First-principles data

- Ru(CO)3 on O/Ru(0001) at an O precoverage of 7.9 atoms/nm², periodic surface cell of 1.02 square nanometres: rev-vdW-DF2 (remark: this method missed its lab check on clean surfaces) formation energy (reference phases: Ru(s), CH4(g), H2O(g), H2(g)) 5.12 eV, weakening of adsorption relative to the clean surface (positive if weaker) 1.48 eV